Task: estimate the rev-vdW-DF2 result for Ir(100) with one top-layer Ir atom replaced by Si (remark: the real surface reconstructs, unlike this one).
Answer: vertical position of Si above the clean surface's outermost atoms -0.06 angstrom, off-site relaxation distance of silicon 0.06 angstrom, shortest Si–Ir distance 2.61 angstrom, AIM atomic charge q_Si 0.66 e and largest shift in a host atom's position 0.02 angstrom

Q: What does transition-state theory on optB88-vdW//r2SCAN+rVV10 give for the reaction C4H10O3P* + H2O → BuPO3H2 + OH* at a full inhibitor layer of butylphosphonic acid (bound by BuPO3H2 + OH* → PC4H10O3* + H2O; 3.4 per nm²) on amorphous SiO2 with 4.1 OH/nm² (lateral cell area 1.45 nm², under 10 Pa of gas) (remark: r2SCAN+rVV10 missed its lab check on layers' densities and losses; one patch of a glass that a learned potential made; the saddle covers only part of the step; the slab has a lower form; the top comes before the co-reactant splits)?
A: The activation energy for reaction out of the adsorbed state from the Arrhenius equation at 250 °C is 1.44 eV, the log10[k(250 °C)/s⁻¹] for the adsorbed precursor state reacting is -1.1, the log10 of the back-reaction rate constant in s⁻¹ at 250 °C is 3.4 and the log10 of the fraction of impinging molecules that react at 250 °C is -9.2.

Task: estimate the PBEsol + dilute-defect thermodynamics result for the Ti_{i} defect in Al2Ti (space group Cmmm) (with b the longer of the a and b axes) (remark: not checked against measurements).
Answer: effective defect formation energy in the stoichiometric compound at low temperature 4.28 eV

Task: estimate the DD-RSH-CAM result for interstitial Mg in B-Nb2O5 (space group C2/c).
Answer: closest magnesium–oxygen distance, charge state +2 1.96 angstrom and closest magnesium–oxygen distance, charge state +1 1.96 angstrom

Task: estimate the optB88-vdW//rev-vdW-DF2 result for cod/Rh(111) (1.01 nm² cell, cod: 1,5-cyclooctadiene) (remark: not checked against measurements; a forced packing, past saturation).
Answer: average binding energy per adsorbate at 4.0 per nm², with negative meaning bound -1.17 eV

Task: estimate the r2SCAN with HSE06 band edges result for the Ti_{Mg} defect in rock-salt MgO (remark: this method missed its lab check on levels).
Answer: zero-phonon line for hole capture in charge state +1 3.40 eV, Franck-Condon shift dFC for capture of a hole by a center of charge +1 1.13 eV, avg. phonon energy (h⁺ capture at q = +1) 76 meV, lower limit on the Huang–Rhys factor for hole capture by a center of charge +1 14.9, classical barrier height Eb for nonradiative h⁺ capture at q = +1 1.13 eV and emission FWHM at 300 K for hole capture in charge state +1 0.73 eV

Q: What does PBE0-D3(BJ) give for the gas-phase reaction Sn(iPr)(NMe2)3 → Sn(NMe2)3 + iPr?
A: The reaction enthalpy for bond cleavage at 298 K is 210.3 kJ mol⁻¹ and the ΔrS(298 K, 1 bar) is 198 J/(mol K).

Q: What does non-spin-polarized r2SCAN+rVV10//rev-vdW-DF2 give for the reaction C2H5* → C2H4* + H* on NiSi2(111) (remark: the same calculation in rev-vdW-DF2 missed its lab check; these minima needn't be the lowest)?
A: The forward barrier height from the neighboring reactant-side minimum to the saddle point is 1.901 eV and the reverse barrier from the local minimum just after the transition state is 0.276 eV.

Task: estimate the ωB97M-V//ωB97X-D3(BJ) result for gaseous GaMe(iPr)⁻ (anion of: isopropyl(methyl)gallium).
Answer: GS spin multiplicity 1

Q: What does HSE06 on r2SCAN+rVV10 geometries give for a parallel heterobilayer of CdBr2 on InSe with AbbA BcA stacking (registry given bottom first, anions in caps, strained to a shared lattice constant a) (remark: not checked against measurements)?
A: The calculated band gap is 2.37 eV.

Q: What does RPBE on r2SCAN geometries give for diffusion of interstitial silver in Nb2N (space group P-31m) (remark: not checked against measurements)?
A: The migration barrier within the (001) plane is 1.31 eV, the activation energy for migration in three dimensions is 2.73 eV and the solution energy at the highest saddle point, relative to bulk Ag is 7.93 eV.

Task: estimate the r2SCAN+rVV10//rev-vdW-DF2 result for Ru(dmpd) adsorbed on Ru(0001) (dmpd: 2,4-dimethylpentadienyl) (remark: the same calculation in rev-vdW-DF2 missed its lab check).
Answer: formation energy, ΔE_form, using solid Ru, CH4 gas and H2 gas as references 6.04 eV

Q: What does ωB97M-V//PBE0-D3(BJ) give for gaseous Ni(MeCp)2?
A: The ΔE(BS singlet − triplet) is 42.9 kJ mol⁻¹.

Q: What does r2SCAN on r2SCAN+rVV10 geometries give for the reaction Si-O + H2 → Si-H + H-O of one molecule with one Si-O bond in a-Si2N2O (at the bond site of the lowest-energy saddle point identified) (remark: barely checked against measurements; a learned potential made the glass; probably about 0.2 eV too low, to judge by coupled cluster on molecules; the attacked bond doesn't fully break)?
A: The activation barrier ΔE‡ referenced to the molecule's most stable precursor state at the bond is 1.69 eV.

Task: estimate the r2SCAN+rVV10 result for PCl3 adsorbed on Si(110), with one H on each top Si atom (1.25 nm² cell).
Answer: minimum P(molecule)–Si(surface) distance 3.51 angstrom

Task: estimate the r2SCAN result for antipolar o-ZrO2 (Pbca) containing 3.12% La and 3.12% Y on a cation basis plus compensating V_O on 1.56% of the O sublattice (cell and ions relaxed to zero stress, single Zr30LaYO63 SQS cell) (remark: not checked against measurements).
Answer: calculated band gap (counting any defect levels) 4.04 eV

Q: What does HSE06 give for the Vac_{Zn}–Vac_{Zn} complex in InGaZnO4 (space group P2/m) (cation-ordered cell, minimum-energy defect configuration for every charge state) (remark: the pair may not be bound; the supercell may bias an open shell's anisotropy; not checked against measurements)?
A: The lowest eigenvalue of the elastic dipole tensor in charge state -3, with the Fermi level at the VBM (positive for lattice expansion) is -7.1 eV, the middle principal elastic dipole moment at charge -3, Fermi level at VBM (sign convention: positive expands the crystal) is 4.5 eV and the P_max(q = -3, EF = E_VBM), largest eigenvalue of the elastic dipole tensor (positive = expansion) is 7.7 eV.

Task: estimate the r2SCAN+rVV10//rev-vdW-DF2 result for the reaction TiI2* → TiI* + I* on Si-terminated TiSi(210) (axes b < c < a) (remark: this method puts whole depositions too far uphill).
Answer: reaction energy for separately adsorbed reactants and products 0.88 eV

Task: estimate the ωB97X-D3(BJ) result for gaseous InMeF2⁻ (doublet, anion of: difluoro(methyl)indium).
Answer: Hirshfeld charge on In 0.24 e, total Hirshfeld charge of the methyl group -0.29 e, Hirshfeld atomic charge of each F -0.47 e, Hirshfeld spin population ρ_spin(In) 0.73, Hirshfeld spin population of the methyl group 0.18 and Hirshfeld spin population ρ_spin of each F 0.05

Q: What does PBEsol give for S substituting for Si at the coincidence interface of Si-terminated NiSi2(111) with Ti-terminated TiN(111) (one solute atom per 0.88 nm², with TiN strained -2.8% and -2.8% to fit a 7:12 surface-cell match at 10.9° rotation) (remark: the same calculation in r2SCAN missed its lab check; an idealized interface, with no sites tried inside the TiN; the conductor would break within itself first)?
A: The effect of solute on work of separation, per solute atom, Rice-Wang (positive = cohesion-enhancing, negative = embrittling), NiSi2-side fracture surface carrying the solute is -0.01 eV.

Q: What does r2SCAN+rVV10 give for monoclinic (P21/c) Hf0.5Zr0.5O2 with La on 18.8% of the cation sites and compensating vacancies on 4.69% of the O sites (stress-free, one quasi-random Hf13Zr13La6O61 cell)?
A: The effective coordination number (ECN) of La is 6.8, the mean bond length around La is 2.417 angstrom, the effective coordination number (ECN) of Hf is 6.4, the mean bond length around Hf is 2.125 angstrom, the effective coordination number (ECN) of Zr is 6.2 and the mean bond length around Zr is 2.127 angstrom.

Q: What does r2SCAN with HSE06 band edges give for the P_{O} defect in zincite (ZnO) (remark: such peaks were too low in GaN; this method missed its lab check on levels)?
A: The free-to-bound emission peak (radiative hole capture, initial q = -1) is 1.36 eV.

Task: estimate the ωB97M-V//ωB97X-D3(BJ) result for the gas-phase dissociative electron attachment e⁻ + WF(OH) → WF + OH⁻ (remark: not checked against measurements; a ground state's spin is unsure).
Answer: thermodynamic energy threshold E_thr at 0 K 3.89 eV

Task: estimate the r2SCAN ΔSCF on r2SCAN+rVV10 geometries result for an N atom (in C4H12N, which has no bond to the surface; bonded to 3 H and C; donating 2 H bonds to O) of reacted BuNH2 (turned into C4H12N (with H from the slab, with no bond to the surface)) on O/TiN(111) (1 ML in bulk-continuation N sites, 1/3 of the O present as OH) (adsorbed at an areal density of 1.08/nm²) (remark: its lab check passed, but had no case like this; an idealized termination; other products may be lower).
Answer: initial-state contribution to the N 1s core-level shift relative to the substrate peak 2.69 eV

Task: estimate the transition-state theory on RPBE//r2SCAN+rVV10 result for the etch step *Hf + *OH + HCl(g) → *Hf-Cl + H2O(g) (HCl turning OH into H2O; once the site has reacted with 1 HCl) on clean surface of amorphous HfO2 (1.19 nm² surface cell) (remark: not checked against measurements; a barrierless path may exist; one patch of a glass that a learned potential made; the products lie above the transition state).
Answer: log10 of the rate per vacant site in s⁻¹ for barrier crossing from the gas phase, 1 Torr and 25 °C -3.4, log10 of the rate per vacant site in s⁻¹ for barrier crossing from the gas phase, 1 Torr and 250 °C -0.8 and log10 of the rate per vacant site in s⁻¹ for barrier crossing from the gas phase, 1 Torr and 600 °C 0.6

Q: What does harmonic transition-state theory on optB88-vdW//rev-vdW-DF2 give for dissociation of adsorbed NHNH into 2 adsorbed NH on W(110) (remark: the same calculation in rev-vdW-DF2 missed its lab check on barriers)?
A: The base-10 logarithm of the forward reaction rate constant in s⁻¹ at 200 °C is 12.3, the base-10 logarithm of the forward reaction rate constant in s⁻¹ at 300 °C is 12.5, the base-10 logarithm of the forward reaction rate constant in s⁻¹ at 400 °C is 12.7, the log10 of the reverse rate constant in s⁻¹ at 300 °C, per site at unit coverages is -10.8 and the log₁₀ of the surface reaction probability per collision from the gas phase at 300 °C is 0.0.

Q: What does r2SCAN give for the I2 stacking fault on (0001) in Zr (space group P63/mmc) (under 3% compressive strain along the plane's normal, counting the work against that constant stress) (remark: rough)?
A: The expansion normal to the fault plane is 0.03 angstrom.

Q: What does RPBE on r2SCAN+rVV10 geometries give for a shorted capacitor of tetragonal (P4mm) PbZr0.5Ti0.5O3 (001) between IrO2-ended SrIrO3(001) electrodes (17 cation planes thick, ending in PbO, ordered alloy, cubic perovskite SrIrO3 strained to fit the film, abrupt single-domain model) (remark: the same calculation in r2SCAN+rVV10 missed its lab check; sensitive to spin; includes any change in the interface's bonding)?
A: The electron barrier change ΔΦn upon polarization switching (away from the electrode minus toward it) is 1.15 eV.

Task: estimate the r2SCAN result for an H atom (of a hydroxyl; nearest O at 1.065 and 1.36 Å; its O has In at 2.15 Å (which has 6 O), In at 2.24 Å (5 O), In at 2.36 Å (6 O)) at interstitial H (charge +1; as a hydroxyl; nearest metals In at 2.6 Å, In at 2.6 Å, In at 2.7 Å, In at 2.8 Å and In at 2.8 Å) in amorphous In-Zn oxide (In:Zn = 1:1) (remark: such values missed their lab check, which had only other elements; a learned potential made the glass; includes a lasting rearrangement of the glass).
Answer: electric quadrupole coupling constant C_Q of the ²H nucleus 0.087 MHz and quadrupolar asymmetry parameter ηQ 0.03

Task: estimate the rev-vdW-DF2 result for RhCl3 adsorbed on Si-terminated MnP-type RhSi(011) (axes b < a < c) (remark: this method missed its lab check on binding energies; some starts fell apart, so it may be short-lived).
Answer: adsorption Gibbs free energy ΔG_ads(T, p) at T = 200 °C and p = 10 Pa, harmonic approximation -3.35 eV, adsorption Gibbs free energy ΔG_ads(T, p) at T = 300 °C and p = 10 Pa, harmonic approximation -3.07 eV and adsorption Gibbs free energy ΔG_ads(T, p) at T = 400 °C and p = 10 Pa, harmonic approximation -2.79 eV

Q: What does PBE0-D3(BJ)//ωB97X-D3(BJ) give for the SiHBr3···Al(CH3)2Br product complex formed by gas-phase ligand exchange between SiBr4 and AlH(CH3)2 (multiplicity = 1) (remark: not checked against measurements)?
A: The enthalpy relative to the separated reactants at 298 K is -121.8 kJ mol⁻¹.

Task: estimate the LAK on r2SCAN geometries result for a Ga atom (neighbours O at 1.94, 1.96, 1.97, 2.02 and 2.24 Å; H at 1.65 Å; nearest metal Ga at 2.94 Å; 1.65 Å from the defect) at an O vacancy holding one H (charge 0; as H on metal; the missing O was bonded to 3 Ga; nearest metals Ga at 1.7 Å, Ga at 1.8 Å, Ga at 1.9 Å, Ga at 3.3 Å and Ga at 3.3 Å) in amorphous Ga2O3 (remark: not checked against measurements; a learned potential made the glass; the isotropic part lacks core polarization; this form is never the stable one in HSE06).
Answer: isotropic hyperfine parameter for ⁶⁹Ga 530 MHz, ⁶⁹Ga principal hyperfine coupling (smallest in magnitude) 511 MHz, principal ⁶⁹Ga HFCC (middle in magnitude) 512 MHz and principal value of A(⁶⁹Ga) with the largest magnitude 567 MHz